Simulation summary

CrB2 in P63/mmc by GGA-PBE → electronic density of states near the Fermi level (within about 0.4 eV) 0.399 states/eV per atom
orthorhombic AuFeOS in Cmme, orthorhombic, on the lattice of AuFeOSe by r²SCAN → electronic density of states near the Fermi level (within about 0.4 eV) 0.701 states/eV per atom, largest single-site spin moment (m_max) 3.520 Bohr magnetons
hexagonal hafnium zirconium nitride (Hf5ZrN6) in P-6m2, hexagonal by WC → electronic density of states near the Fermi level (within about 0.4 eV) 0.251 states/eV per atom
trigonal In2Sc4N3Sb3 in P3m1, trigonal, on the lattice of In2Al4N3Sb3 by DFT-LDA → electronic density of states near the Fermi level (within about 0.4 eV) 0.393 states/eV per atom
orthorhombic indium lithium oxide (InLi7O4) in Pmmm, orthorhombic by TPSS → electronic density of states near the Fermi level (within about 0.4 eV) 0.228 states/eV per atom
orthorhombic zirconium niobium oxide (ZrNb3O8) in Pmm2, orthorhombic by GGA-PBEsol (remark: doubtful: a missing or small moment may come from starting with too little spin, or none) → electronic density of states near the Fermi level (within about 0.4 eV) 0.272 states/eV per atom
hexagonal W-Cu compound WCu5 in P6_322, hexagonal, at 3 GPa by WC → electronic density of states near the Fermi level (within about 0.4 eV) 0.646 states/eV per atom
orthorhombic Ti-Pd compound Ti2Pd3 in Cmcm, orthorhombic by r²SCAN (remark: doubtful: the average over energy may be far from the value at the Fermi level itself, and can even change the other way) → electronic density of states near the Fermi level (within about 0.4 eV) 0.770 states/eV per atom
tetragonal Fe3SeTe2 in P4mm, tetragonal, +1.5% uniaxial strain along [100] by PBE+D3(BJ) → electronic density of states near the Fermi level (within about 0.4 eV) 0.730 states/eV per atom, spin polarization P close to the Fermi level 5.74 %, largest single-site spin moment (m_max) 2.061 Bohr magnetons, E_strained − E_unstrained 0.890 meV atom⁻¹, uniaxial stress (tension positive) 0.983 GPa
A7 Sb by GGA-PBEsol (remark: doubtful) → electronic density of states near the Fermi level (within about 0.4 eV) 0.184 states/eV per atom
rhombohedral iron titanium oxide (Fe5TiO8) in R-3m, rhombohedral by GGA-PBE (remark: not the ground state; doubtful) → electronic density of states near the Fermi level (within about 0.4 eV) 0.734 states/eV per atom, spin polarization P close to the Fermi level -73.30 %
trigonal Ni-Pd compound Ni5Pd in P-3m1, trigonal by RPBE → electronic density of states near the Fermi level (within about 0.4 eV) 1.603 states/eV per atom, spin polarization P close to the Fermi level -69.38 %, largest single-site spin moment (m_max) 0.770 Bohr magnetons
TaNbW2S4Se4 in P-6m2, +1.6% biaxial strain in the (0001) plane by optB88-vdW → electronic density of states near the Fermi level (within about 0.4 eV) 0.419 states/eV per atom
tetragonal cobalt nickel silicide (CoNi3Si8) in P4/mmm, tetragonal, -1% biaxial strain in the (001) plane by DFT-LDA → electronic density of states near the Fermi level (within about 0.4 eV) 0.225 states/eV per atom
trigonal VSiC2 in P3m1, trigonal, spins ferromagnetic by r²SCAN → electronic density of states near the Fermi level (within about 0.4 eV) 0.366 states/eV per atom, spin polarization P close to the Fermi level 65.28 %, largest single-site spin moment (m_max) 0.900 Bohr magnetons
monoclinic cobalt nickel silicide (Co3Ni5Si8) in Pm, monoclinic, +1% uniaxial strain along [001] by LAK → electronic density of states near the Fermi level (within about 0.4 eV) 0.311 states/eV per atom
WVO4 in P2/m, +1.5% uniaxial strain along [001] by GGA-PBE → electronic density of states near the Fermi level (within about 0.4 eV) 0.464 states/eV per atom, largest single-site spin moment (m_max) 1.313 Bohr magnetons, E_strained − E_unstrained 1.340 meV atom⁻¹, uniaxial stress (tension positive) 2.754 GPa
Pt8Bi2Te in P4/mmm, at 4.5 GPa by GGA-PBE → electronic density of states near the Fermi level (within about 0.4 eV) 0.410 states/eV per atom
tetragonal Ru-Pt-Ni-Al compound Ru4Pt2NiAl7 in P4mm, tetragonal, at 12 GPa by GGA-PBEsol → electronic density of states near the Fermi level (within about 0.4 eV) 0.420 states/eV per atom
monoclinic TiWMo2Se6Te2 in Cm, monoclinic, -1% biaxial strain in the (100) plane by optB88-vdW → electronic density of states near the Fermi level (within about 0.4 eV) 0.364 states/eV per atom
orthorhombic Pt10Tl2AsP in Pmmm, orthorhombic, -2.4% uniaxial strain along [100] by revPBE → electronic density of states near the Fermi level (within about 0.4 eV) 0.247 states/eV per atom
trigonal Pt2Re2SeTe7 in P3m1, trigonal by DFT-LDA → electronic density of states near the Fermi level (within about 0.4 eV) 0.603 states/eV per atom
tetragonal tungsten cobalt platinum silicide (W8CoPtSi2) in P422, tetragonal by r²SCAN → electronic density of states near the Fermi level (within about 0.4 eV) 0.461 states/eV per atom
monoclinic niobium tungsten molybdenum sulfide (NbWMo2S8) in Cm, monoclinic by r²SCAN (remark: doubtful) → electronic density of states near the Fermi level (within about 0.4 eV) 0.227 states/eV per atom
FeB-type HfSi in Pnma by DFT-LDA → electronic density of states near the Fermi level (within about 0.4 eV) 0.268 states/eV per atom
tetragonal Nb-Ni-Al compound NbNi9Al2 in P4/mmm, tetragonal by GGA-PBEsol (remark: doubtful) → electronic density of states near the Fermi level (within about 0.4 eV) 0.499 states/eV per atom
tetragonal cobalt nickel silicide (Co3NiSi8) in I4/mmm, tetragonal, +1.5% uniaxial strain along [110], other dimensions held by r²SCAN → electronic density of states near the Fermi level (within about 0.4 eV) 0.264 states/eV per atom
orthorhombic titanium chromium oxide (TiCrO4) in Pmn2_1, orthorhombic by GGA-PBE → electronic density of states near the Fermi level (within about 0.4 eV) 0.188 states/eV per atom, spin polarization P close to the Fermi level 100 %, largest single-site spin moment (m_max) 2.235 Bohr magnetons
tetragonal strontium rhodium sulfide (Sr3Rh2S7) in I4/mmm, tetragonal by GGA-PBE → electronic density of states near the Fermi level (within about 0.4 eV) 0.513 states/eV per atom
Nb3MoSe8 in Pmm2 by DFT-LDA (remark: doubtful: the k-mesh, or the interpolation on it, may be too coarse) → electronic density of states near the Fermi level (within about 0.4 eV) 0.630 states/eV per atom
trigonal PbSi5C6 in P3m1, trigonal by GGA-PBE → electronic density of states near the Fermi level (within about 0.4 eV) 0.044 states/eV per atom
SbBP2 in P3m1 by DFT-LDA → electronic density of states near the Fermi level (within about 0.4 eV) 0.217 states/eV per atom